rev-vdW-DF2 gives the loss of one F atom from adsorbed CF3C(O)O to the Ir(100) surface, leaving CF2C(O)O* and F* a C-F distance in the transition state (breaking bond) of 1.99 Å, a magnitude of the transition state's imaginary frequency (rigid slab) of 256 cm-1, a net Bader charge on the adsorbate in the transition state of -0.85 e and a zero-point correction to the forward barrier of -0.08 eV.